DFT results

Q: What does DFT (r2SCAN) give for calcium zirconate (space group R-3, no. 148)?
A: The static permittivity is 14.2.
As measured, CaZrO3 (perovskite, Pnma) has a static permittivity of 28 (ceramic, approximate).

Task: estimate the DFT (r2SCAN) result for Nb2S5 (space group C2/c).
Answer: mean distance from the S site to its first shell of neighbours 2.370 Å

Task: estimate the DFT (LDA) result for SnTiO3 (space group P21/m, no. 11).
Answer: hole mass (harmonic mean over directions) 1.360 m_e

Task: estimate the DFT (PBEsol) result for Cd4SnSe5 (space group I4/mmm, no. 139) (+2% uniaxial strain along [110], other dimensions held).
Answer: lowest optical phonon at the zone centre (negative if imaginary) 28.72 cm⁻¹

Q: What does DFT (LDA) give for Mg2Zn3O5 (space group I-4m2, no. 119) (-3% biaxial strain in the (001) plane, other dimensions held)?
A: The theoretical smallest direct gap is 1.658 eV.
In experiments on Zn0.6Mg0.4O (alloy, wurtzite, P63mc), the optical gap is 4.35 eV (film, 298 K, direct-gap plot, excitonic edge, barrier layer, optical transmittance).

Q: What does DFT (r2SCAN) give for NaAgCdGeSe4 (space group I-4, no. 82) (+1% uniaxial strain along [100])?
A: The energy relative to the unstrained cell is 0.208 meV/atom and the uniaxial stress, positive in tension is 0.246 GPa.

Task: estimate the hybrid DFT (HSE06) result for Ba2SnS3 (space group P-3m1, no. 164).
Answer: theoretical smallest direct gap 2.351 eV

Task: estimate the DFT (LDA) result for SrPdSb (space group P-6m2, no. 187) (+2% uniaxial strain along [1-100]).
Answer: volume 25.5 Å³ per atom